Computed values

SevenNet-l3i5 (machine-learned potential) run on CoNiAgIr (Pmm2, #25), -1% uniaxial strain along [010] finished: energy relative to the unstrained cell = 0.959 meV/atom, uniaxial stress, positive in tension = -2.225 GPa
AM05 run on In3GaP2As2 (Amm2), +3.38% shear strain between [100] and [010] finished: energy relative to the unstrained cell = 1.953 meV/atom, shear stress = 0.723 GPa
GFN1-xTB (tight binding) run on indium phosphide (InP), -2.25% biaxial strain in the (110) plane finished: energy relative to the unstrained cell = 9.447 meV/atom, mean in-plane stress, positive in tension = -2.524 GPa
rigid-ion Morse (force field) run on rock-salt SrO (Fm-3m), -0.8% biaxial strain in the (001) plane finished: energy relative to the unstrained cell = 1.345 meV/atom, mean in-plane stress, positive in tension = -1.617 GPa